Calculated properties

| formula | system | functional | remark | ΔE vs. the FM-initialized calculation [meV per Co atom] |
|---|---|---|---|---|
| β-Co | spin-restricted | PBE | doubtful: it includes the strain energy of another functional's geometry | 185.8 |